r2SCAN+rVV10 predicts that Cs3Sc2NpTe6 (C2/m, #12) has a largest on-site spin moment (sphere-integrated) of 3.83 μB.
r2SCAN+rVV10 gives Cs2Ac2NpSe6 (C2/m, #12) a largest on-site spin moment (sphere-integrated) of 3.07 μB.